CoMnLaP2 [I-4m2] by r²SCAN -> dNN(Co–P) 2.29 Å, dNN(Mn–P) 2.29 Å, dNN(La–P) 3.16 Å
Rb2BiMoO8P [Ibca] by r2SCAN shifted to the HSE06 gap -> direct absorption onset at α = 1 μm⁻¹ 4.91 eV, computed absorption threshold measured from the band-gap energy 0.17 eV, direct absorption onset at α = 10 μm⁻¹ 4.94 eV, α_direct at λ = 589 nm 0.00 per μm, theoretical maximum power conversion efficiency of a 0.5 μm thick solar cell from direct absorption 0.0 %
RhYP [I41md] by r²SCAN -> absorption cross section per particle volume (C_abs/V) for a small sphere immersed in water, 400 to 700 nm 23 μm²/μm³, absorption cross section per particle volume (C_abs/V) for a small sphere immersed in water, 700 to 1350 nm 6.3 μm²/μm³
Ce3LiRb4Se8 [R-3m] by r2SCAN+rVV10 -> ΔEf -1.76 eV per atom